DFT results

r2SCAN+rVV10 gives the etch step *HfF4 + HF(g) → *HfF4-F + H (on 1 O), where F is shared with Hf (HF splitting its H-F bond) on a-HfO2 surface, F surface density 6.7 nm⁻² (initial first coordination shell of one Hf: O at 1.96, 2.03, 2.03 Å and F at 2.16, 2.18, 2.25, 2.43 Å, in-plane cell area 1.19 nm²) (remark: one patch of a glass that a learned potential made; one site of one small amorphous model; the saddle covers only a later part of the step; the surface is metastable, as it has a lower form) a Bader charge of the reacting Hf atom at the transition state of 2.77 e, a Bader charge of the reacting O atom at the transition state of -1.35 e, a Bader charge of the reacting F atom at the transition state of -0.75 e and a Bader charge of the reacting H atom at the transition state of 0.67 e.
r2SCAN+rVV10 gives the ligand transfer F* + Si(CH3)4 → CH3* + SiF(CH3)3, which hands CH3 to a top Hf atom (originally bonded to 6 F) on HfF4(-111) facet (1.78 nm² slab cell) a Bader charge of the reacting Hf atom at the transition state of 2.82 e, a Bader charge of the reacting F atom at the transition state of -0.81 e, a Bader charge of the reacting Si atom at the transition state of 2.89 e and a Bader charge of the reacting C atom at the transition state of -0.60 e.